Computed values

optB88-vdW//rev-vdW-DF2 gives O overlayer of adatoms on Si-terminated Mo<sub>3</sub>Si(110) (surface cell area 1.35 nm²) (remark: not checked against measurements; the surface itself rearranges) an average formation energy per adsorbed species at 11.8 per square nanometre, relative to O<sub>2</sub> in the gas phase of -3.35 eV, an average formation energy per adsorbed species at 14.8 per square nanometre, relative to O<sub>2</sub> in the gas phase of -3.27 eV, an average formation energy per adsorbed species at 16.3 per square nanometre, relative to O<sub>2</sub> in the gas phase of -3.20 eV and an average formation energy per adsorbed species at 20.7 per square nanometre, relative to O<sub>2</sub> in the gas phase of -2.99 eV.